Calculated properties

compound & symmetry & case & method & remark & result \\
\hline
clean (001) surface of monoclinic ZrO2 & - & ordered monolayer of the thiol C8H18S (R-SH → RS* + H*, R = octyl, H* on a surface anion), 2.48 molecules per nm², 2 per cell & r2SCAN+rVV10 on rev-vdW-DF2 geometries & this kind of calculation missed its lab check; such changes were mostly too negative; the surface may rebuild to a lower form; includes a rearrangement of the surface & change in work function on coating (the step in the vacuum level, with no band bending) -0.64 eV \\
zincblende Si0.5Ge0.5 & - & selenium incorporated on the silicon sublattice, an ordered alloy, charge +1, spin 1/2, about Td symmetry, nucleus: Si with 4 Ge at 2.40 Å, 5.92 Å from the atom with the most spin, mean of 12 alike & PBEsol on HSE06 geometries & the isotropic part lacks core polarization & isotropic ²⁹Si hyperfine coupling a -13.7 MHz; axial ²⁹Si hyperfine coupling b (A∥ = a + 2b) -0.62 MHz \\
wurtzite gallium nitride & - & pair made of iron incorporated on the gallium sublattice and calcium incorporated on the gallium sublattice, charge 0, spin 2, about Cs symmetry & r2SCAN on HSE06 geometries & - & net spin on all the Ca atoms 0.00 electrons; net spin on all the Fe atoms 3.40 electrons; net spin on all the Ga atoms 0.14 electrons; net spin on all the N atoms 0.46 electrons \\
amorphous In-Ga-Zn oxide (In:Ga:Zn = 1:3:2) & - & O atom (bonded to 1 In and 2 Ga; 2.91 Å from the defect) at interstitial H (charge -1; as H on metal; nearest metals Zn at 1.8 Å, In at 2.0 Å, Zn at 2.0 Å, Ga at 3.1 Å and Zn at 3.6 Å) & HSE06 on r2SCAN geometries & such values missed their lab check; a learned potential made the glass; usually not the lowest form at this charge; includes a lasting rearrangement of the glass & quadrupole coupling C_Q of ¹⁷O 5.56 MHz \\
gas-phase insertion MoCp2Cl2 + SiCl2 → Mo(SiCl3)Cp2Cl & - & - & transition-state theory with Eckart tunneling on ωB97M-V//ωB97X-D3(BJ) & this method missed its lab check on rates; spin-contaminated; may be far slower at low pressure & log10 of the reaction probability per collision (100 °C, high-pressure limit) -8.3; log10 of the reaction probability per collision (200 °C, high-pressure limit) -8.1; log10 of the reaction probability per collision (300 °C, high-pressure limit) -7.9; log10 of the reaction probability per collision (400 °C, high-pressure limit) -7.7 \\
Na and B co-doped wurtzite ZnO (8.33% and 8.33% of cation sites, respectively) & - & stress-free, one quasi-random Zn40Na4B4O48 cell & r2SCAN+rVV10 & this method missed its lab check & optical permittivity perpendicular to c 4.00; optical permittivity along c 4.07 \\
V_O–N pair near the amorphous SiO2/β-Ga2O3(-201) heterointerface & - & 1.0 Å into the β-Ga2O3 from interface 1 & HSE06 & one site in one model; this method missed its lab check & isotropic N-14 hyperfine coupling of the atom with the most spin (charge state +2) 29.1 MHz \\
pristine Ir(111) slab & - & band of the antisymmetric deformation of CH3 bonded to Ir (2 modes per cell) at the reacting site before the step Me* + H* → CH4 (earlier: CH4 dissociates at a bond to H), 1.0 nm² cell & PBEsol & not checked against measurements & infrared intensity (per cell, field normal to the surface) 0.0 km/mol \\
reaction Al(iPr-amd)I* → AlI* + iPr-amd* on Al/Cu-terminated η2-CuAl(001) (axes b < c < a) & - & iPr-amd: N,N'-diisopropylacetamidinate & harmonic transition-state theory on rev-vdW-DF2 & this method missed its lab check on barriers & log10 of the forward rate constant in s⁻¹ (200 °C) 1.9; log10 of the forward rate constant in s⁻¹ (300 °C) 4.1; log10 of the forward rate constant in s⁻¹ (400 °C) 5.6; log10 of the backward rate constant in s⁻¹ (300 °C, per site at unit coverages) 4.0 \\
quartz (silica) & P3_221, no. 154 & pair made of a missing oxygen atom and fluorine incorporated on the oxygen sublattice, net spin 0 μB at charge +3 and 1 μB at charge +2, in a metastable form at charge +2 & r²SCAN & one charge is never the lowest (negative U); the pair isn't bound at some charges; an unsure charge correction; from an extrapolated curve; such values missed their lab check & relaxation energy (charge +2, from the geometry of charge +3) 3.64 eV \\
sinoite (disilicon dinitride oxide) & - & pair made of phosphorus incorporated on the silicon sublattice and fluorine incorporated on the oxygen sublattice, in its lowest form at each charge & HSE06 & not checked against measurements & transition level above valence band (0/-2) 5.24 eV; pressure coefficient of the transition level's height above the valence band (0/-2) 33 meV/GPa; pressure coefficient of the transition level's depth below the conduction band (0/-2) 25 meV/GPa \\
MFM capacitor at V = 0 (film: Pca21 Hf0.5Zr0.5O2 (001), both electrodes: TiN (111) with Ti termination) & - & 8 cation planes thick, ordered alloy, rock-salt TiN strained to fit the film, abrupt single-domain model, polarization counted from cubic fluorite, with La in place of all the outermost cations and 1/2 O removed for each outermost cation at its top interface, at the bottom electrode & RPBE on r2SCAN+rVV10 geometries & the same calculation in r2SCAN+rVV10 missed its lab check; sensitive to spin; includes any change in the interface's bonding & change in the electron barrier on polarization switching (pointing away from the electrode minus toward it) 0.51 eV \\
otherwise clean AlSb(110) & - & reaction PH3(g) + Cl* → PH2* + HCl(g) (exchange with a surface group; the molecule's H atom bonds to the surface group's Cl atom, and the rest of the molecule stays on the surface) at a surface Al atom, a neighbouring Sb bears H, 1.61 nm² cell & rev-vdW-DF2//r2SCAN+rVV10 & not checked against measurements & adsorption energy before reaction (negative if bound) -1.01 eV; reaction energy (from the separated reactants to the separated products) 1.06 eV \\
CaMgSi2O6 glass & - & reaction Si-O + NH3 → Si-NH2 + H-O of one molecule with one Si-O bond, mean over 3 typical bonds & rev-vdW-DF2 on r2SCAN+rVV10 geometries & barely checked against measurements; a learned potential made the glass; probably about 0.2 eV too low, to judge by coupled cluster on molecules; the search is unsure in glasses with a metal; at some sites it includes a lasting rearrangement of the glass & transition-state energy (relative to the free gas and the empty glass) 2.03 eV \\
gas-phase dissociation GaCl(NMe2)⁺ → GaCl + NMe2⁺ (rearranged) & - & - & ωB97M-V//ωB97X-D3(BJ) & not checked against measurements; the ion is at best metastable & dissociation energy at 0 K -0.72 eV \\
tungsten carbide & P-6m2, no. 187 & WC-type structure, in tension along [10-11], other stresses relaxed & r²SCAN & this method missed its lab check & ideal tensile strength (first peak of the true stress) 48.4 GPa; ratio of the ideal strength to the Young's modulus 0.071 \\
hydrolysis of the Si-Si bond in SiF3-SiH(SiH3)2 (a cluster model of silicon) in aqueous solution & - & 3 further explicit waters, in pure water, associative path & ωB97M-V/C-PCM//B3LYP-D4 & this method missed its lab check & Gibbs energy of the reactant complex relative to the separated reactants (25 °C) 22.8 kJ/mol; Gibbs energy of the first transition state relative to the separated reactants (Si-O forms, 25 °C) 30.1 kJ/mol; Gibbs energy of the first intermediate relative to the separated reactants (adduct, 25 °C) 20.5 kJ/mol; Gibbs energy of the second transition state relative to the separated reactants (Si-O forms, 25 °C) 43.2 kJ/mol; Gibbs energy of the second intermediate relative to the separated reactants (adduct, 25 °C) 32.7 kJ/mol; Gibbs energy of the third transition state relative to the separated reactants (Si-O breaks and H transfer, 25 °C) 44.7 kJ/mol \\
silicon carbide & P6_3mc, no. 186 & Ni on Si's site at the C core of the basal 90° Shockley partial, 4H polytype, Burgers vector 1/3⟨1-100⟩, line along ⟨11-20⟩, glide plane (0001), core structure: glide set, with the single-period reconstruction, one defect per 12.3 Å of line & r²SCAN & not checked against measurements & transition level above the bulk valence band (0/-1, at the core) 1.49 eV; transition level above the bulk valence band (-1/-2, at the core) 2.04 eV; transition level above the bulk valence band (+1/0, in the bulk) 0.33 eV; transition level above the bulk valence band (0/-1, in the bulk) 0.77 eV; transition level above the bulk valence band (-1/-2, in the bulk) 2.13 eV \\
second transition state in the aqueous cleavage of the Si-Si bond of Si(OH)3-SiH(SiH3)2 (a cluster model of silicon) by OH⁻ & - & 3 further explicit waters, etchant at 1 mol/L, associative path; at this point: Si-Si breaks & B3LYP-D4/C-PCM & - & Si-Si distance (bond to the leaving group) 2.751 Å; magnitude of the imaginary frequency 127 cm-1 \\
rutile titanium dioxide & P4_2/mnm, no. 136 & cobalt incorporated on the titanium sublattice, charge +1, spin 1, about C1 symmetry, nucleus: O with 3 Ti at 1.94 to 1.98 Å, 2.83 Å from the atom with the most spin & HSE06 & this charge is never the stable one & isotropic ¹⁷O hyperfine coupling a -1.89 MHz; axial ¹⁷O hyperfine coupling b (A∥ = a + 2b) -1.55 MHz; quadrupole coupling eQVzz/h of ¹⁷O 1.80 MHz; field-gradient asymmetry η 0.81; net spin on the atom (in its Voronoi cell) 0.016 electrons; net s spin on the atom (in its PAW sphere) 0.001 electrons \\
shorted capacitor of polar (Pca21) Hf0.5Zr0.5O2 (001) on Ti-ended TiN(111) and under Ta(110) & - & 8 cation planes thick, ordered alloy, rock-salt TiN and bcc Ta strained to fit the film, abrupt single-domain model, polarization counted from cubic fluorite, polarized toward the top interface, at the interface that the polarization points toward & r2SCAN+rVV10 & not checked against measurements & areal density of contacts from the film's Hf to the electrode's Ta 18.9 per nm²; shortest length of contacts from the film's Hf to the electrode's Ta 2.96 Å; mean length of contacts from the film's Hf to the electrode's Ta 3.51 Å \\
Ta2O5 glass & - & reaction Ta-O + H2S → Ta-SH + H-O of one molecule with one Ta-O bond, at one 1.94 Å bond picked for a low product, with the attacked Ta bonded to 6 O, and the leaving O to 2 Ta at an angle of 133° to the bond, in the product & r2SCAN+rVV10 & a learned potential made the glass; other bonds change too; the attacked bond doesn't fully break & Bader charge of the attacked Ta 2.94 e; Bader charge of the leaving O -1.26 e; Bader charge of the molecule's S -0.52 e; Bader charge of the transferred H 0.66 e \\
β-Si3N4(0001) with 6.0 NH2 and 6.0 NH per nm² & - & band of the symmetric C-H stretch of CH3 bonded to N (2 modes per cell) at the reacting site after the step N-Hf(NH2)(NMe2)2* + NH3 → N-Hf(NH2)2(NMe2)* + HNMe2 (earlier: Hf(NMe2)4 binds at N-H and loses NMe2 as HNMe2, then NH3 replaces the grafted group's NMe2 with NH2, releasing HNMe2), 1.5 nm² cell & PBEsol & another conformer than in r2SCAN+rVV10; the product may have lower forms & mean length of the stretching bonds 1.114 Å \\
loss of one H atom from adsorbed CH3CH2OH to the Ru(0001) surface, leaving CH3CHOH* and H*, at a CH2CHCHCH2 precoverage of 2.0 per nm² & - & 1.02 nm² cell & r2SCAN+rVV10//rev-vdW-DF2 & the same calculation in rev-vdW-DF2 missed its lab check on clean surfaces' barriers; any barrier to entering the layer is left out & energy of the transition state relative to the gas-phase reactant -0.04 eV \\
amorphous Ga-Zn-O with Ga:Zn = 1:2 & - & O atom (neighbours Ga at 1.83 Å (which has 5 O), Zn at 1.86 Å (4 O), Zn at 2.01 Å (4 O); 2.68 Å from the defect) at an O vacancy holding one H (charge -1; as H on metal; the missing O was bonded to 4 Zn; nearest metals Zn at 1.7 Å, Zn at 2.0 Å, Zn at 2.3 Å, Zn at 2.7 Å and Zn at 3.3 Å) & LAK on r2SCAN geometries & such values missed their lab check; a learned potential made the glass; it may ionize in a larger cell; metals trap two of the electrons, and in HSE06 such forms are almost never as stable as charge +1; includes a lasting rearrangement of the glass & quadrupole coupling C_Q of ¹⁷O -2.68 MHz; field-gradient asymmetry η 0.85 \\
organosilicate glass (SiCOH) with 25% of its bridges as Si-CH2-Si (Si32C16O48H32 model) & - & reaction Si-C + HBr → Si-Br + H-C of one molecule with one Si-C bond, at one 1.85 Å bond picked as typical, with the attacked Si bonded to 2 O and 2 C, and the leaving C to 2 H and 2 Si at angles of 109°, 109° and 110° to the bond & rev-vdW-DF2 on r2SCAN+rVV10 geometries & the same calculation in r2SCAN+rVV10 missed its lab check on reaction energies; the glass is a bond-switching model & reaction energy (from the free gas and the empty glass, negative if favourable) 0.46 eV \\
a shorted capacitor of wurtzite Al0.67Sc0.33N (0001) on Pt(111) and under Au(111) & - & 8 cation planes thick, ordered alloy with zigzag chains of the rarer cation, fcc Pt and fcc Au strained to fit the film, abrupt single-domain model, polarized away from the top interface & PBEsol with a finer k-mesh on r2SCAN+rVV10 geometries & the same calculation in HSE06 missed its lab check & electron barrier (interface that the polarization points away from) 1.92 eV; electron barrier (interface that the polarization points toward) 1.75 eV; hole barrier (interface that the polarization points away from) 0.84 eV; hole barrier (interface that the polarization points toward) 1.00 eV \\
amorphous Al2O3 on amorphous SiO2 & - & Al atom (bonded to 1 H at 1.61 Å and 3 O at 1.72 to 1.83 Å; bonded to the added H; 2.4 Å into the amorphous Al2O3 from the interface) at an O vacancy with added 2 H (charge 0; 0.8 Å into the amorphous Al2O3 from the interface) in a stack & HSE06 ΔSCF & atoms' shifts narrowly missed their lab check; one small model of the interface; the frozen core made Al's shifts 12% off in test molecules & core-level Al 2p binding-energy shift (relative to the mean line inside the amorphous Al2O3 without the defect) -0.17 eV \\
β-gallium oxide & - & pair made of a missing gallium atom and calcium incorporated on the gallium sublattice, on the Ga site with 4 O neighbours at a mean 1.84 Å and the Ga site with 4 O neighbours at a mean 1.84 Å, net spin 4 μB at charge +2 and 3 μB at charge +1, in a metastable form at charge +1 & HISS & it has rearranged away from the named sites; one charge is never the lowest (negative U); the same atoms are lower as another defect; the spin is unsure; from an extrapolated curve; such barriers missed their lab check, and real ones can be far lower & classical capture barrier from the configuration-coordinate curves (electron capture at charge +2) 1.13 eV \\
Al(111)/w-AlN(0001)/Al(111) capacitor in short circuit & - & 8 cation planes thick, fcc Al strained to fit the film, abrupt single-domain model, polarized from bottom to top, with one N vacancy in the layer of cation plane 3 from the bottom, one per 58 Å², neutral cell & LDA on r2SCAN+rVV10 geometries & not checked against measurements; an electrode reconstructed & vacancy formation energy (relative to N2 at 0 K, uncorrected) 5.63 eV \\
hexagonal wurtzite Zn0.67Mg0.33O with 8.33% anion-site Se doping & - & stress-free, one quasi-random Zn32Mg16O44Se4 cell, lowest unconstrained path found for polarization reversal in 48 formula units & r2SCAN+rVV10 & not checked against measurements & switching barrier 54.3 meV per formula unit \\
Al(dmap)(CH3)2 adsorbed on Al/Cu-terminated θ-CuAl2(101) & - & dmap: 1-dimethylamino-2-propoxide & rev-vdW-DF2 & - & longest C-N bond length within the adsorbate 1.49 Å \\